Simulation summary

Task: estimate the r2SCAN shifted to the HSE06 gap result for MgZnSi2As4 (space group I-4).
Answer: refractive index in the long-wavelength limit 3.09, ε_inf 9.54, refractive index at a wavelength of 589 nm 3.61, long-wavelength birefringence 0.022, optical birefringence at 589 nm 0.061 and energy at which direct absorption first reaches 1 per micrometre 2.10 eV

Q: What does r2SCAN shifted to the HSE06 gap+SOC give for Rb2Li4BiSb (space group Pmm2, orthorhombic)?
A: The refractive index in the long-wavelength limit is 2.60, the ε_inf is 6.73, the refractive index at a wavelength of 589 nm is 3.12, the long-wavelength birefringence is 0.045, the optical birefringence at 589 nm is 0.136 and the energy at which direct absorption first reaches 1 per micrometre is 1.27 eV.

Task: estimate the r2SCAN shifted to the HSE06 gap result for Zn4Si2O7(OH)2 (space group Cm, monoclinic).
Answer: refractive index in the long-wavelength limit 1.57, ε_inf 2.46, refractive index at a wavelength of 589 nm 1.58, long-wavelength birefringence 0.007, optical birefringence at 589 nm 0.008 and Abbe no. 55

Q: What does r2SCAN+rVV10 shifted to the HSE06 gap give for Na3Tb2SbTe6 (space group C2/m, monoclinic)?
A: The refractive index in the long-wavelength limit is 2.96, the ε_inf is 8.78, the refractive index at a wavelength of 589 nm is 3.59, the long-wavelength birefringence is 0.265, the optical birefringence at 589 nm is 0.595 and the energy at which direct absorption first reaches 1 per micrometre is 2.39 eV.